DFT results

With LAK with a full core hole on r2SCAN geometries, we obtain for an O atom (neighbours Ga at 1.80 Å (which has 4 O), In at 2.08 Å (6 O), In at 2.31 Å (5 O)) in a-InGaZnO4 (cooling rate 3 K/ps) (non-defective cell, melt-quench realization 1, spectrum broadened by 1 eV, photon energies calibrated using the experimental ZnO peak) (remark: such values missed their lab check; a learned potential made the glass) an O K-edge absorption threshold (taken at a cross-section of 0.25 Mb) of 531.64 eV, a center of gravity of the O K-edge absorption from 528 to 548 eV of 538.35 eV, a 1st peak energy in O K-XANES (of 2 peaks) of 533.1 eV and an O K-edge photoabsorption peak location (no. 2 of 2) of 537.7 eV.

Calculations on the reaction SiH2Cl2(g) → SiH2Cl* + Cl* (dissociative adsorption; SiH2Cl goes to the Sn atom and Cl to the Si atom) at the two atoms of one dimer (bare Si and bare Sn) on hydrogen-passivated (2×1) reconstruction of the silicon (001) surface, outside the reaction site (surface supercell of 2.36 nm²) with HSE06-D3(BJ)//r2SCAN+rVV10 (remark: r2SCAN+rVV10 missed its lab check on barriers; a barrierless path may exist) yield an activation energy from the adsorbed state of 0.40 eV, a relative energy of the transition state (zero = separated reactants) of -0.14 eV, a reverse barrier of 1.84 eV and a maximum uphill energy along the reaction pathway, from any state to any later one of 0.40 eV.

Calculations on (La, Al) co-substituted perovskite CaTiO3 (3 La on Ca sites and 3 Al on Ti sites per 8 formula units) (single stress-free SQS cell, P1, axes apc ≤ bpc ≤ cpc) with PBEsol on r2SCAN+rVV10 geometries (remark: this method missed its lab check) yield an a-axis high-frequency permittivity ε∞ of 5.49, a b-axis optical permittivity of 5.55 and an ε∞ along c of 5.37.

With r2SCAN+rVV10 on rescaled rev-vdW-DF2 geometries, we obtain for one Ti atom filling a monovacancy 1.8 Å beneath the Cu(100) surface (remark: the same calculation in rev-vdW-DF2 missed its lab check on pure metals) a formation energy of substitutional Ti on the Cu site (referenced to the elemental solids) of 0.07 eV and a segregation energy E_seg with respect to the same type of site at a depth of 5.4 Å (negative if this site is favoured) of -0.10 eV.

Calculations on a neutral Y atom on Ga's site in clean (10-10) face of GaN (surface supercell of 1.32 nm²) with r2SCAN+rVV10 yield a Bader charge of the Y atom (in the top atomic layer) of 2.01 e, a Bader charge of the Y atom (in the second atomic layer) of 1.99 e, a Bader charge of the Y atom (in the third atomic layer) of 2.00 e, a Bader charge of the Y atom (in the fourth atomic layer) of 2.00 e and a Bader charge of the Y atom (in the sixth atomic layer) of 1.99 e.

Calculations on an O atom (bonded to 3 Ga; 2.73 Å from the defect) at an O vacancy holding one H (charge +1; as H on metal; the missing O was bonded to 1 In and 2 Ga; nearest metals Ga at 1.7 Å, Ga at 1.9 Å, In at 2.2 Å, Ga at 3.4 Å and In at 3.4 Å) in amorphous indium gallium zinc oxide with an atomic ratio of In:Ga:Zn = 1:4:1 with r²SCAN (remark: not checked against measurements; a learned potential made the glass; without the cell's charged background, about 0.2 eV higher per unit of positive charge; with the core hole its sign may differ) yield an initial-state contribution to the O 1s binding energy shift from the average over O atoms in the defect-free film of 0.45 eV and an initial-state chemical shift of the O 1s XPS binding energy from the same atom's defect-free value of 0.34 eV.

Calculations on In_Ga at the (11-20) prismatic stacking fault in gallium mononitride (space group P63mc, #186) (1/2[1-101] translation, in the 0 charge state) with r²SCAN yield a Bader charge on In at the site closest to the fault plane of 1.56 e, a d_min(In–X) at the site nearest the fault plane, X = any neighboring atom of 2.069 angstrom, a QTAIM charge of In at a site remote from the fault of 1.58 e, a distance between In and its closest neighboring atom, far from the fault of 2.107 angstrom and a relaxation volume far from the fault of 7.6 Å^3.

With r2SCAN+rVV10, we obtain for tetragonal-phase (P4mm) KNbO3(001) with SrO-terminated SrRuO3(001) top and bottom contacts shorted together (17 cation planes with NbO2 outermost, SrRuO3 (Pm-3m perovskite) strained to the film's in-plane cell, sharp-interface monodomain model) (remark: not checked against measurements; carriers spilled into the film in r2SCAN+rVV10, so barriers and fields reflect a pinned band edge, not the interface) an internal electric field along the film normal (positive along the polarization) of -2.0 MV/cm.

Calculations on wurtzite-structure GaN with 41.7% of its cation sites occupied by Sc ((0001) thin film under -1% biaxial strain, one quasirandom Ga28Sc20N48 supercell) with r2SCAN+rVV10 yield an average Z*_Born(Ga) for directions perpendicular to c of 2.73 e, a Z*33(Ga), mean, with axis 3 along c of 2.82 e, an average Z*_Born(Sc) for directions perpendicular to c of 3.05 e, a Z*33(Sc), mean, with axis 3 along c of 3.24 e, an average Z*_Born(N) for directions perpendicular to c of -2.86 e and a Z*33(N), mean, with axis 3 along c of -3.00 e.

With DD-r2SCAN, we obtain for a vacancy of Sc in cubic Sc2O3 (space group Ia-3) (in its lowest form at each charge) (remark: its two charges lie on unlike sites or axes; not checked against measurements) a (0/3−) thermodynamic transition level above the valence band edge of 2.25 eV, a dε(0/-3)/dP, referenced to the VBM of 13 meV/GPa and a pressure coefficient of the energy separation from the (0/-3) level up to the CBM of -5 meV/GPa.

With r2SCAN+rVV10, we obtain for the reaction Si-O + HF → Si-F + H-O of one molecule with one Si-O bond in BSG (Si30B8O72, B:Si = 4:15) (for one representative 1.61 Å Si–O bond, attacked Si coordinated by 4 O, leaving O by 2 Si, Si–O–Si angle 148°) (remark: the glass is a bond-switching model) a zero-point contribution to the precursor-state energy (referenced to the gas-phase molecule and pristine glass) of 0.07 eV, a transition-state ΔZPE with respect to the free molecule and the bare glass of 0.02 eV and a ZPE correction to the reaction energy (from the gas-phase molecule and pristine glass) of 0.11 eV.

With r²SCAN, we obtain for O vacancy in amorphous In–Ga–Zn–O with a cation ratio In:Ga:Zn of 2:3:1 (average of O sites with first-shell composition In2Ga1) (remark: a learned potential made the glass; not checked against measurements) a relative site energy versus the average O site (q = +2) of -0.01 eV.